Simulation summary

Calculations on CH2CNHC(a) → CH2CNC(a) + H(a) on the Ru(0001) facet with harmonic transition-state theory on r²SCAN+rVV10//rev-vdW-DF2 (remark: the same calculation in rev-vdW-DF2 missed its lab check on barriers) yield a log10 of the forward rate constant in s⁻¹ at 200 °C of 1.2, a log10 of the forward rate constant in s⁻¹ at 300 °C of 3.3, a log10 of the forward rate constant in s⁻¹ at 400 °C of 4.8 and a log10(k_rev/s⁻¹) at 300 °C, per site at unit coverages of 1.8.
Calculations on an In atom (bonded to 6 O; 3.79 Å from the defect) at an O vacancy (charge +2; the missing O was bonded to 2 Ga and 1 Zn; nearest metals Ga at 2.5 Å, Ga at 2.9 Å, Zn at 3.0 Å, Ga at 3.6 Å and In at 3.8 Å) in low-density amorphous InGaZnO4 (4.75 g/cm³) with LAK on r²SCAN geometries (remark: such values missed their lab check, which had only other elements; a learned potential made the glass) yield a nuclear quadrupole interaction constant C_Q(¹¹⁵In) of -173 MHz.